Computed values

Within r2SCAN+rVV10, a free-standing (001) film of 2 cation layers cut from tetragonal (P42/nmc) HfO2 (indexed on a 3.6 × 3.6 × 5.2 Å cell, with 2 H2O taken up on each face per 25 Å² cell) (remark: this method missed its lab check; it may have no barrier to the lower form; only metastable) is found to have a surface energy per unit area (mean of both faces, relative to the crystal and free H2O at 0 K) of 0.01 J m-2.

W_Zn in indium gallium zinc oxide (R3m) (ordered approximant, net defect charge +4 e, 1×10²⁶ defects/m³, e-ph scattering omitted) was studied in PBEsol (partly with r2SCAN force constants) + T-matrix and Boltzmann transport (remark: the same calculation in r2SCAN missed its lab check on dopants that give free carriers; the defect's scattering is probably a little low; the real, disordered material conducts heat much less well), where its ⟨τ_ph-def⁻¹⟩ at 0.5 THz equals 0.10 ns⁻¹ and its ⟨τ_ph-def⁻¹⟩ at 1 THz equals 2.2 ns⁻¹.

The reaction O-InCl2* + Sb(SiMe3)3 → O-InCl(Sb(SiMe3)2)* + SiMe3Cl (ligand swap with a co-reactant; following O-H* + InCl3 → O-InCl2* + HCl; the grafted In is bonded to one O and one OH of the surface) on hydroxylated α-cristobalite SiO₂(101) with 4.9 single silanols per nm² (cell cross-section 1.63 nm² parallel to the surface) was studied in ωB97M-V//r2SCAN+rVV10 (remark: not checked against measurements), where its adsorption energy of the reactant before it reacts (negative values mean binding) equals -1.64 eV, its reaction energy from separated reactants to separated products equals -1.33 eV, its energy change from separated reactants to products still adsorbed on the surface equals -1.99 eV and its energy of desorption of the gaseous product equals 0.65 eV.

Within harmonic transition-state theory on optB88-vdW//rev-vdW-DF2, OC(O)CFO* → CFC(O)O* + O* on Ir(100) (remark: the same calculation in rev-vdW-DF2 missed its lab check on barriers) is found to have a log10 of the forward rate constant in s⁻¹ at 200 °C of 3.7, a log10 of the forward rate constant in s⁻¹ at 300 °C of 5.1, a log10 of the forward rate constant in s⁻¹ at 400 °C of 6.1 and a log10 of the reverse rate constant in s⁻¹ at 300 °C, per site at unit coverages of 2.4.

the decomposition CHNH* → CH* + NH* on θ-CuAl₂(101) with Al/Cu termination was studied in harmonic transition-state theory on rev-vdW-DF2 (remark: this method missed its lab check on barriers), where its log10 of the forward rate constant in s⁻¹ at 200 °C equals -0.2, its log10 of the forward rate constant in s⁻¹ at 300 °C equals 2.1, its log10 of the forward rate constant in s⁻¹ at 400 °C equals 3.8 and its log10 of the reverse rate constant in s⁻¹ at 300 °C, per site at unit coverages equals -2.1.

Within HSE06, Pt on Hf's site in HfZrO4 (Pc) (polar orthorhombic phase, Hf and Zr in alternate (001) planes, charge -3, spin 1/2, about C1 symmetry, nucleus: Hf with 7 O at 1.99 to 2.29 Å, 3.21 Å from the atom with the most spin) (remark: hardly checked against measurements for such a metal; this charge is never the stable one; the isotropic part lacks core polarization) is found to have a smallest-magnitude principal value of the ¹⁷⁷Hf hyperfine tensor of -3.64 MHz, a ¹⁷⁷Hf principal hyperfine coupling constant (middle by magnitude) of -3.93 MHz and a ¹⁷⁷Hf A-tensor eigenvalue of largest magnitude of -4.58 MHz.

Within RPBE//r2SCAN+rVV10, the etch step HF(g) → F (on 1 La) + H (on 1 O) (HF splitting its H-F bond, starting over La and O) on clean La₂O₃(0001) (hexagonal polymorph) (computational cell spanning 1.20 nm² in the surface plane) (remark: not checked against measurements) is found to have an energy of reaction (infinitely separated reactants to product) of -0.98 eV.

Iᵢ in titanium disilicide (Cmcm) (lowest-energy site, I kicks out Si and occupies its site, I coordinated by 6 Ti and 9 Si, host Si displaced off-lattice, I referenced to HI with H₂ as by-product) was studied in PBEsol on rescaled r2SCAN geometries (remark: not checked against measurements; the lowest interstitial has a host atom off its site, which may take a high barrier to reach; the small cell strains the interstitial, raising its energy), where its energy of solution ΔE_sol (ZPE not included) equals 8.39 eV and its solution energy including r2SCAN zero-point energy equals 8.41 eV.